First-principles data

RPBE on rescaled rev-vdW-DF2 geometries gives Si-terminated Mo3Si(110) with one Mo atom 0.6 Å below the surface replaced by Zn (remark: the same calculation in rev-vdW-DF2 missed its lab check on pure metals) an energy to replace one molybdenum atom with zinc using the elemental solids as reservoirs of 0.71 eV and an energy of the impurity at this site relative to the same kind of site 4.1 Å deep (negative means more stable here) of -0.96 eV.
DLPNO-CCSD(T)/CBS//B3LYP-D4 plus ωB97M-V/SMD solvation predicts that NH3 + Zr(OH)3(OZr(OH)3) → Zr(OH)3(NH2) + Zr(OH)4 (in water) (undissociated molecules at 1 mol/L in pure water, no explicit solvent) (remark: checked against only a few measurements) has a Δ_rG(25 °C) of 58.3 kJ mol⁻¹.
r2SCAN+rVV10 gives Bi_Pb substitutional defect at the 180° DW on (100) in tetragonal PbTiO3 (with a and b clamped to SrTiO3, charge +1, defect at (0, 0, 0) of the non-polar parent's cell, one defect per 65 Å² of wall) (remark: not checked against measurements; uncorrected for its images' field, which can attract the wall) a domain-wall binding energy of the defect (positive = bound) of 0.012 eV and a defect energy offset between the two domains, magnitude of 0.001 eV.
PBEsol ΔSCF on r2SCAN+rVV10 geometries predicts that a surface O atom (bonded to H and 2 Al; donating an H bond to O; 2.6 Å below the adsorbate-free surface's top heavy atom) beside intact adsorbed HfI4 on a-Al2O3 (7.2 OH/nm²) (coverage 0.90 per nm²) (remark: its lab check passed, but had no case like this; one small patch, and a learned potential made the glass; the surface is metastable, as it has a lower form; a bond of the surface opens) has an E_B(O 1s) (adsorbate-free surface E_vac = 0, calibrated to one experimental line) of 537.60 eV and an O 1s relative binding energy (substrate line set to zero) of 1.56 eV.
transition-state theory on optB88-vdW//r2SCAN+rVV10 predicts that the reaction [C5H9O2]* + HfCp(NMe2)3 → NMe2* + [C5H9O2]Hf(C5H5)(NMe2)2* (HfCp(NMe2)3 = (cyclopentadienyl)tris(dimethylamido)hafnium) at a full inhibitor layer of pivalic acid (bound by tBuCOOH + OH* → C5H9O2* + H2O; 3.3 per nm²) on a-HfO2 (6.7 OH/nm²) (1.19 nm² cell, gas at 10 Pa) (remark: not checked against measurements; from a constrained structure, not a true saddle; one patch of a glass that a learned potential made; the final products' energy is unknown; with estimated vibrations) has a log10 of the net rate per site in s⁻¹ at 150 °C, for this reaction in the absence of competing ones of -32.0, a log10 of the net rate per site in s⁻¹ at 250 °C, for this reaction in the absence of competing ones of -27.2 and a log10 of the net rate per site in s⁻¹ at 350 °C, for this reaction in the absence of competing ones of -24.0.
ωB97M-V without VV10//ωB97X-D3(BJ) predicts that gaseous TeF2 (name: tellurium difluoride) (remark: not checked against measurements) has a static isotropic electronic polarizability α_iso of 5.70 Å^3.
scalar-relativistic LDA predicts that an isolated system of one neutral silicon atom and one neutral copper atom (lowest electronic state found, head-on collision, by centre-of-mass energy) (remark: not checked against measurements) has an apsis of the collision at 1000 eV of 0.4603 Å and an apsis of the collision at 3000 eV of 0.3073 Å.
optB88-vdW//rev-vdW-DF2 predicts that an adlayer of atomic C on Ir(211) (1.09 nm² cell) (remark: the surface itself rearranges; at best metastable in rev-vdW-DF2; lies above a mixture of thinner and denser layers in rev-vdW-DF2; may be far too high, as forms that rebuild the surface were set aside) has an average formation energy per adsorbate with respect to CH4 and H2 gases, 12.8 adsorbates/nm² of 2.06 eV.
r2SCAN with spin–orbit coupling predicts that IrPdB (space group Fdd2, no. 43) (r2SCAN structure, axes c < a < b) has a Sharvin conductance per unit area through the (111) plane of 0.426 ×10¹⁵ S/m².
HSE06 gives a peroxo defect of charge +2 arising from hole self-trapping in noncrystalline In-Ga oxide (In:Ga molar ratio 2:1) (on atoms within a few Å of an O site at the top of the valence band, originally bonded to In at 2.02 Å, In at 2.07 Å, In at 2.14 Å) (remark: a learned potential made the glass; not checked against measurements, and a related check on crystals missed; a single hole may be bound too weakly; one site in one model) a correlation energy U of -0.99 eV.
LAK on r2SCAN geometries predicts that an O atom (bonded to 2 Ga and 1 Zn; 3.35 Å from the defect) at interstitial H (charge +1; as a hydroxyl; nearest metals Ga at 2.4 Å, Zn at 2.5 Å, Zn at 2.6 Å, Ga at 2.8 Å and Zn at 3.1 Å) in a-GaZnO (Ga:Zn = 1:2) (remark: such values missed their lab check; a learned potential made the glass) has an oxygen-17 quadrupolar coupling C_Q of 3.54 MHz.
r2SCAN+rVV10 gives the etch step *Ni + *Cl → NiCl(g) (the Ni is an adatom, and takes Cl from the terrace) on (110) NiAl with 1.1 Cl nm⁻² on its terrace (0.92 nm² cell) a q_TS(Cl) of the reacting atom (Bader) of -0.76 e.
HSE06 on r2SCAN geometries predicts that Ge (Fd-3m) with In on 1.85% of the Ge sites (8.1×10²⁰ cm⁻³) (periodic array of neutral dopants, at the undoped r2SCAN lattice, no spin-orbit coupling, conduction band edge taken at L) (remark: not checked against measurements) has a number of delocalised holes introduced per dopant of 1.
transition-state theory on optB88-vdW//r2SCAN+rVV10 gives the reaction Hf(NMe2)4 → Hf(NMe2)3* + NMe2* (Hf(NMe2)4 = tetrakis(dimethylamido)hafnium) at a full inhibitor layer of butanethiol (bound by BuSH → C4H9* + S* + ½ H2; 2.7 per nm²), less one molecule per cell, on clean W(110) (1.48 nm² cell, gas at 10 Pa) (remark: not checked against measurements; the product can fall back, so it assumes a further step that takes 1 s; with estimated vibrations) a log10 of the net rate per site in s⁻¹ at 150 °C, for this reaction in the absence of competing ones of 0.1, a log10 of the net rate per site in s⁻¹ at 250 °C, for this reaction in the absence of competing ones of -3.6 and a log10 of the net rate per site in s⁻¹ at 350 °C, for this reaction in the absence of competing ones of -6.2.
rev-vdW-DF2 predicts that an ordered monolayer of the sulfonic acid C4H10O3S (R-SO3H → RSO3* + ½ H2, R = butyl) on clean Co(0001) (3.81 molecules per nm², 1 per cell) (remark: not checked against measurements; uncertain by about 0.2 μB) has a m_spin(coated FM slab) − m_spin(uncoated FM slab) of 0.1 μB per molecule.
rev-vdW-DF2 predicts that the reaction Rh(CH2CHCHCH2)(Cp)* → Rh(Cp)* + CH2CHCHCH2* on Rh(111) (remark: DFT didn't follow the whole path) has a Rh-C bond length in the transition state (breaking bond) of 2.12 Å, a modulus of the imaginary harmonic frequency of the transition structure on a rigid slab of 52 cm-1, a net QTAIM charge on the adsorbate in the transition state of -0.05 e and a change in forward activation energy on including zero-point energy of -0.03 eV.
scalar-relativistic r2SCAN predicts that an isolated pair of neutral Ti and Au atoms (lowest electronic state found, spin-unrestricted) has an expectation value of the S² operator with the atoms 2.2 Å apart of 3.76.
ωB97M-V/SMD//B3LYP-D4 with 12 explicit outer waters and a learned potential's vibrations gives the aqueous conversion of C6H8NO6⁻ (singlet, protonated at amine N and carboxyl O) to C6H8NO6⁻ (singlet, closed by a hydrogen bond from an acidic OH to another of its oxygens, protonated at carboxyl O ×2) (ligand, in any protonation state: nitrilotriacetate) (remark: not checked against measurements; unsure by about 10 kJ/mol) a standard Gibbs energy change at 25 °C of 26.0 kJ mol⁻¹.
r2SCAN with spin–orbit coupling predicts that ScGe2 (space group Cmcm) (remark: not checked against measurements) has a Sharvin conductance per unit area through the (111) plane of 0.622 ×10¹⁵ S/m² and an average Sharvin conductance per unit area over all plane orientations of 0.581 ×10¹⁵ S/m².
r²SCAN gives an O atom (bonded to 3 In and 1 Zn; 3.04 Å from the defect) at interstitial H (charge -1; as a hydroxyl; nearest metals Ga at 2.3 Å, In at 2.7 Å, In at 2.7 Å, Zn at 3.1 Å and In at 3.2 Å) in amorphous In-Ga-Zn-O (In:Ga:Zn = 3:1:2) (remark: not checked against measurements; a learned potential made the glass; metals trap two of the electrons, and in HSE06 such forms are almost never as stable as charge +1; includes a lasting rearrangement of the glass; without the cell's charged background, about 0.2 eV higher per unit of positive charge; with the core hole its sign may differ) an initial-state O 1s core-level shift (CLS) from the mean O binding energy in the defect-free film of -0.13 eV and an initial-state ΔBE(O 1s) vs. the same atom without the defect of -0.06 eV.
optB86b-vdW predicts that 3R-stacked bilayer MoS2 (AbA BcB) (at -1% biaxial strain, sites lettered from the bottom, anions in capitals) (remark: not checked against measurements) has a calculated band gap of 1.36 eV.
r2SCAN+rVV10 gives pseudomorphic titanium on gold (110) (1 monolayer) a work function, φ of 3.83 eV, a shortest distance between the first layer and substrate Au atoms of 2.68 Å, an atoms-in-molecules (AIM) charge per atom of the first layer of 1.12 e, an absolute Hirshfeld spin moment per atom of the top layer of 1.52 μB and a surface d-band center vs. E_F, top layer of 0.63 eV.
r2SCAN+rVV10 on rescaled rev-vdW-DF2 geometries predicts that S in place of one Cu atom 1.2 Å below the Cu(110) surface (S relaxes off the site) (remark: the same calculation in rev-vdW-DF2 missed its lab check on pure metals) has a S-for-Cu substitutional energy with μ(S) = E(H2S, gas) − E(H2, gas) and μ(Cu) = E(solid Cu) per atom of -1.33 eV and an energy of the impurity at this site relative to the same kind of site 3.7 Å deep (negative means more stable here) of -2.10 eV.
r2SCAN + T-matrix gives a F_{N} center in gallium mononitride (GaN) (neutral, F relaxed off the site, like an interstitial beside a vacancy) (remark: not checked against measurements; rough, as an atom is too loosely held to be harmonic) a frequency of resonant phonon scattering of 2.0 THz.